crystal  case  method  remark  result
clean GaSb(110) surface  reaction Te (adatom) + Sb (top layer) → Te (top layer) + Sb (adatom) (an adatom's exchange into the top layer), 1.58 nm² cell  transition-state theory on r²SCAN+rVV10  not checked against measurements; a spin crossing wasn't calculated; a structure isn't fully relaxed; its electronic state is in doubt  log10 k$_{int}$ (k$_{int}$ in s⁻¹, from an intermediate) at 400 °C 6.3; log10 k$_{int}$ (k$_{int}$ in s⁻¹, from an intermediate) at 550 °C 7.4; log10 k$_{int}$ (k$_{int}$ in s⁻¹, from an intermediate) at 700 °C 8.2
(2×2) oxygen-covered Ru(0001) surface at 1/4 monolayer coverage in hcp sites  reaction Hf(NMe2)4 → Hf(NMe2)3* + NMe2* (dissociative adsorption), 1.01 nm² cell  transition-state theory on r²SCAN+rVV10  this method missed its lab check on barriers; crowded by its periodic images  log10 k (s⁻¹) for barrier crossing from the adsorbed state, 100 °C 10.4; log10 k (s⁻¹) for barrier crossing from the adsorbed state, 200 °C 11.0; log10 k (s⁻¹) for barrier crossing from the adsorbed state, 300 °C 11.3; log10 k (s⁻¹) for barrier crossing from the adsorbed state, 400 °C 11.6
hydroxylated monoclinic ZrO2(001), with 7.5 bridging OH per nm²  reaction O-H* + AlMe2Cl → O-AlMeCl* + CH4 (first ligand exchange), 1.07 nm² cell  transition-state theory on r²SCAN+rVV10  this method missed its lab check on barriers  log10 k (s⁻¹) for barrier crossing from the adsorbed state, 100 °C 4.4; log10 k (s⁻¹) for barrier crossing from the adsorbed state, 200 °C 6.2; log10 k (s⁻¹) for barrier crossing from the adsorbed state, 300 °C 7.3; log10 k (s⁻¹) for barrier crossing from the adsorbed state, 400 °C 8.1
otherwise clean Si$_{0.5}$Ge$_{0.5}$(001)-(2×1) strained to the Si lattice constant (−2.0%)  reaction SiHCl2* → SiCl2* + H* (decomposition of an adsorbed fragment; the group's H moves to a surface Si atom that is three or more bonds from its site, and its Si atom bonds to a surface Ge atom that is two bonds from its site) at the two atoms of one dimer (Si-SiHCl2 and Si-H), 2.36 nm² cell  transition-state theory on RPBE//r²SCAN+rVV10  r2SCAN+rVV10 missed its lab check on barriers; a lower path may exist; one random arrangement of the alloy; the reference surface relaxed to a lower form  lg(k/s⁻¹) at 400 °C -0.2; lg(k/s⁻¹) at 600 °C 2.7; lg(k/s⁻¹) at 800 °C 4.6; lg(k/s⁻¹) at 1000 °C 5.9
α-cristobalite SiO2(101) with 4.9 single silanols per nm²  reaction O-H* + RuCpEt(CO)2 → O-Ru(C5H5)(CO)2* + C2H6 (first ligand exchange), 1.63 nm² cell  transition-state theory on r²SCAN+rVV10  this method missed its lab check on barriers  log10 k (s⁻¹) for barrier crossing from the adsorbed state, 100 °C -3.2; log10 k (s⁻¹) for barrier crossing from the adsorbed state, 200 °C 0.2; log10 k (s⁻¹) for barrier crossing from the adsorbed state, 300 °C 2.4; log10 k (s⁻¹) for barrier crossing from the adsorbed state, 400 °C 3.9
otherwise hydrogen-terminated Si(110) surface  reaction BH2* + H* → BH* + H2(g) (elimination from an adsorbed fragment; the group's H leaves with the other site's H, and its B atom bonds to that site) at two bonded surface atoms (Si-BH2 and Si-H), 1.25 nm² cell  transition-state theory on HSE06-D3(BJ)//r²SCAN+rVV10  not checked against measurements; an unconfirmed saddle  log₁₀[k(400 °C)/s⁻¹] for the barrier-crossing step -0.6; log₁₀[k(600 °C)/s⁻¹] for the barrier-crossing step 2.9; log₁₀[k(800 °C)/s⁻¹] for the barrier-crossing step 5.1; log₁₀[k(1000 °C)/s⁻¹] for the barrier-crossing step 6.6
Ge(110) with a single hydrogen atom chemisorbed on each first-layer germanium atom  etch step (*Ge)(*GeH)2GeH + H2O(g) + NH3(g) → (*Ge)(*GeH)2Ge(OH) + H2(g) + NH3(g) (H2O replacing H, with NH3 as the proton's relay), 1.36 nm² cell  transition-state theory on HSE06-D3(BJ)//r²SCAN+rVV10 with a CCSD(T) cluster correction  r2SCAN+rVV10 missed its lab check on barriers  log₁₀ of the surface reaction rate constant k (s⁻¹) from the adsorbed state at 25 °C -20.5; log₁₀ of the surface reaction rate constant k (s⁻¹) from the adsorbed state at 250 °C -7.5; log₁₀ of the surface reaction rate constant k (s⁻¹) from the adsorbed state at 600 °C -0.7
otherwise uncovered (10$\bar{1}$0) GaN at a lateral lattice strain of +3.0%  reaction CH3* + H* → CH4(g) (recombinative desorption) at two bonded surface atoms (Ga-CH3 and N-H), 1.40 nm² cell  transition-state theory on rev-vdW-DF2//r²SCAN+rVV10  r2SCAN+rVV10 missed its lab check on barriers  lg(k/s⁻¹) at 700 °C 2.1; lg(k/s⁻¹) at 900 °C 4.0; lg(k/s⁻¹) at 1100 °C 5.4
GaF$_3$(01$\bar{1}$2) surface at its five-coordinated site  ligand transfer F* + AlCl(CH3)2 → CH3* + AlFCl(CH3), which hands CH3 to a top Ga atom (originally bonded to 5 F), 2.01 nm² cell  transition-state theory on r²SCAN+rVV10  this method missed its lab check on barriers; the products lie above the transition state  log10 k (k in s⁻¹) at 150 °C, starting from the adsorbed state 7.9; log10 k (k in s⁻¹) at 250 °C, starting from the adsorbed state 8.6; log10 k (k in s⁻¹) at 350 °C, starting from the adsorbed state 9.0
bare anatase TiO2(101)  etch step *OH + *OH → *O + H2O(g) (H2O forming from OH and a neighbouring OH; once the site has reacted with 2 HF), 1.16 nm² cell  transition-state theory on r²SCAN+rVV10  not checked against measurements; the initial surface may have a lower form; the products lie above the transition state  log10[k(25 °C)/s⁻¹] for crossing the barrier 2.6; log10[k(250 °C)/s⁻¹] for crossing the barrier 6.6; log10[k(600 °C)/s⁻¹] for crossing the barrier 8.8
β-Si$_3$N$_4$(0001) bearing 6.0 NH$_2$ groups and 6.0 NH groups per nm²  reaction Hf-N-H* + BCl3 → Hf-N-BCl2* + HCl (next cycle's ligand exchange; following N-H* + HfCl4 → N-HfCl3* + HCl and then N-HfCl3* + NH3 → N-HfCl2(NH2)* + HCl and then N-HfCl2(NH2)* + NH3 → N-HfCl(NH2)2* + HCl and then N-HfCl(NH2)2* + NH3 → N-Hf(NH2)3* + HCl; the grafted Hf is bonded to one N and two NH2 of the surface), 1.50 nm² cell  transition-state theory on HSE06-D3(BJ)//r²SCAN+rVV10  r2SCAN+rVV10 missed its lab check on barriers; the products lie above the transition state  log10 k$_{int}$ (k$_{int}$ in s⁻¹, from an intermediate) at 100 °C 3.3; log10 k$_{int}$ (k$_{int}$ in s⁻¹, from an intermediate) at 200 °C 5.6; log10 k$_{int}$ (k$_{int}$ in s⁻¹, from an intermediate) at 300 °C 7.1; log10 k$_{int}$ (k$_{int}$ in s⁻¹, from an intermediate) at 400 °C 8.1
AlN(10$\bar{1}$0) terminated by Al–NH$_2$ and N–H groups (one per surface Al and N, respectively)  reaction N-AlMe2* + NH2 → N-AlMe(CH2)* + NH3 (hydrogen abstraction by a radical; following N-H* + AlMe3 → N-AlMe2* + CH4; the grafted Al is bonded to one N and one NH2 of the surface), 0.93 nm² cell  transition-state theory on r²SCAN+rVV10  not checked against measurements  log10 k for the surface reaction of the adsorbed reactant (k in s⁻¹, 300 °C) 10.6
Cu(100) with 1.0×10¹⁴ cm⁻² I adsorbed on the terrace  etch step *Cu + *I → CuI(g) (the Cu is an adatom, and takes I from the terrace), 1.01 nm² cell  transition-state theory on RPBE//r²SCAN+rVV10  not checked against measurements; a higher saddle may lie on the way; the products lie above the transition state  log10[k(25 °C)/s⁻¹] for crossing the barrier 10.1; log10[k(250 °C)/s⁻¹] for crossing the barrier 11.0; log10[k(600 °C)/s⁻¹] for crossing the barrier 11.4
W(110) with 8.0×10¹⁴ cm⁻² F adsorbed on the terrace  etch step *WO2 + *F → WO2F(g) (the W is an adatom, and takes F from the terrace), 1.13 nm² cell  transition-state theory on r²SCAN+rVV10  not checked against measurements; a higher saddle may lie on the way; the products lie above the transition state  log10[k(25 °C)/s⁻¹] for crossing the barrier -4.6; log10[k(250 °C)/s⁻¹] for crossing the barrier 2.9; log10[k(600 °C)/s⁻¹] for crossing the barrier 6.9
otherwise clean GaN(10-10)  reaction H* + H* → H2(g) (recombinative desorption) at two bonded surface atoms (Al-H and N-H), 1.32 nm² cell  transition-state theory on ωB97M-V//r²SCAN+rVV10  r2SCAN+rVV10 missed its lab check on barriers  lg(k/s⁻¹) at 700 °C 2.8; lg(k/s⁻¹) at 900 °C 4.6; lg(k/s⁻¹) at 1100 °C 5.9
clean silicon (001) 2×1 surface with one tin atom just beneath the site  reaction AsH3(g) → AsH2* + H* (dissociative adsorption) at the two atoms of one dimer (bare Si and bare Si), 2.36 nm² cell  transition-state theory on HSE06-D3(BJ)//r²SCAN+rVV10  r2SCAN+rVV10 missed its lab check on barriers; the adsorbed state is at another site  log10 k (s⁻¹) for barrier crossing from the adsorbed state, 400 °C 7.6; log10 k (s⁻¹) for barrier crossing from the adsorbed state, 600 °C 8.7; log10 k (s⁻¹) for barrier crossing from the adsorbed state, 800 °C 9.4; log10 k (s⁻¹) for barrier crossing from the adsorbed state, 1000 °C 9.9
hydroxylated α-Al2O3(0001), with 15.3 bridging OH per nm²  reaction O-H* + AlMe2(OiPr) → O-AlMe2* + iPrOH (first ligand exchange), 1.37 nm² cell  transition-state theory on rev-vdW-DF2//r²SCAN+rVV10  r2SCAN+rVV10 missed its lab check on barriers; the products lie above the transition state  log10 k for the surface reaction of the adsorbed reactant (k in s⁻¹, 100 °C) 6.6; log10 k for the surface reaction of the adsorbed reactant (k in s⁻¹, 200 °C) 7.8; log10 k for the surface reaction of the adsorbed reactant (k in s⁻¹, 300 °C) 8.7; log10 k for the surface reaction of the adsorbed reactant (k in s⁻¹, 400 °C) 9.2
otherwise H-covered Ge(001)-2×1  reaction BH3(g) → BH2* + H* (dissociative adsorption; BH2 goes to the Sn atom and H to the Ge atom) at the two atoms of one dimer (bare Ge and bare Sn), 2.56 nm² cell  transition-state theory on r²SCAN+rVV10  this method missed its lab check on barriers  log10 k (s⁻¹) for barrier crossing from the adsorbed state, 300 °C 11.4; log10 k (s⁻¹) for barrier crossing from the adsorbed state, 400 °C 11.6; log10 k (s⁻¹) for barrier crossing from the adsorbed state, 500 °C 11.8
bare amorphous HfO$_2$ surface  ligand transfer O* + NbF5 → O-NbF4* + F*, which hands F to a top Hf atom (originally bonded to 5 O), 1.19 nm² cell  transition-state theory on RPBE//r²SCAN+rVV10  not checked against measurements; a higher saddle may lie on the way; a ligand has nearly transferred in the adsorbed state; one patch of a glass that a learned potential made  log10 k (k in s⁻¹) at 150 °C, starting from the adsorbed state 5.6; log10 k (k in s⁻¹) at 250 °C, starting from the adsorbed state 6.9; log10 k (k in s⁻¹) at 350 °C, starting from the adsorbed state 7.9
fluorinated wurtzite ZnO(10-10), with 11.9 F per nm²  ligand transfer F* + SiCl(CH3)3 → Cl* + SiF(CH3)3, which hands Cl to a top Zn atom (originally bonded to 4 F and 1 O), 1.34 nm² cell  transition-state theory on rev-vdW-DF2//r²SCAN+rVV10  r2SCAN+rVV10 missed its lab check on barriers; the surface is metastable, as it has a lower form  log10 k (k in s⁻¹) at 150 °C, starting from the adsorbed state 4.7; log10 k (k in s⁻¹) at 250 °C, starting from the adsorbed state 6.2; log10 k (k in s⁻¹) at 350 °C, starting from the adsorbed state 7.2
GaN (10$\bar{1}$0) (clean, 1 In in nearest like top-layer site not bonded to reaction site)  reaction NH3(g) → NH2* + H* (dissociative adsorption; NH2 goes to the Ga atom and H to the N atom) at two bonded surface atoms (bare Ga and bare N), 1.32 nm² cell  transition-state theory on r²SCAN+rVV10  this method missed its lab check on barriers; the adsorbed state is at another site  log10 k (s⁻¹) for barrier crossing from the adsorbed state, 700 °C 9.0; log10 k (s⁻¹) for barrier crossing from the adsorbed state, 900 °C 9.8; log10 k (s⁻¹) for barrier crossing from the adsorbed state, 1100 °C 10.3
α-AlF$_3$(01$\bar{1}$2) at its fivefold-coordinated site  ligand transfer F* + BBr3 → Br* + BFBr2, which hands Br to a top Al atom (originally bonded to 5 F), 1.92 nm² cell  transition-state theory on ωB97M-V//r²SCAN+rVV10  r2SCAN+rVV10 missed its lab check on barriers; a lower path may exist; the products lie above the transition state  log10 k (k in s⁻¹) at 150 °C, starting from the adsorbed state 7.0; log10 k (k in s⁻¹) at 250 °C, starting from the adsorbed state 8.2; log10 k (k in s⁻¹) at 350 °C, starting from the adsorbed state 9.0
clean InN(10$\bar{1}$0) surface  reaction Si (adatom) + In (top layer) → Si (top layer) + In (adatom) (an adatom's exchange into the top layer), 1.61 nm² cell  transition-state theory on RPBE//r²SCAN+rVV10  not checked against measurements; a carrier lies partly on the slab's underside; its electronic state is in doubt  log10 k$_{int}$ (k$_{int}$ in s⁻¹, from an intermediate) at 400 °C 5.8; log10 k$_{int}$ (k$_{int}$ in s⁻¹, from an intermediate) at 550 °C 7.0; log10 k$_{int}$ (k$_{int}$ in s⁻¹, from an intermediate) at 700 °C 7.8
otherwise hydrogen-terminated 4H-SiC(000$\bar{1}$) surface with steps one bilayer high  reaction SiH2Cl* + H* → SiH2* + HCl(g) (elimination from an adsorbed fragment; the group's Cl leaves with the other site's H, and its Si atom bonds to that site) at an atom of a step's edge and the lower terrace's nearest (Si-SiH2Cl and C-H), 2.62 nm² cell  transition-state theory on rev-vdW-DF2//r²SCAN+rVV10  not checked against measurements  lg(k/s⁻¹) at 1100 °C 3.1; lg(k/s⁻¹) at 1350 °C 4.7; lg(k/s⁻¹) at 1600 °C 5.8
bare Mo(110)  reaction WF5* → WF4* + F* (further dissociation; following WF6 → WF5* + F*; the grafted W is bonded to four Mo of the surface), 1.12 nm² cell  transition-state theory on r²SCAN+rVV10  not checked against measurements  lg(k/s⁻¹) at 100 °C 10.2; lg(k/s⁻¹) at 200 °C 10.6; lg(k/s⁻¹) at 300 °C 10.9; lg(k/s⁻¹) at 400 °C 11.1